{"compound": "amorphous ternary oxide containing gallium and zinc in a mole ratio of 2 to 1", "system": "Ga atom (bonded to 4 O; 3.46 Å from the defect) at interstitial H (charge +1; as a hydroxyl; nearest metals Ga at 2.4 Å, Ga at 2.5 Å, Zn at 2.5 Å, Ga at 2.6 Å and Ga at 3.4 Å)", "method": "LAK on r²SCAN geometries", "remark": "such values missed their lab check; a learned potential made the glass; includes a lasting rearrangement of the glass", "C_Q (e²qQ/h) of ⁷¹Ga [MHz]": 19.5}